First-principles data

formula	symmetry	method	heat of formation [eV atom⁻¹]
SnSi3CGe3	Cm	MACE-MPA-0 (machine-learned potential)	0.20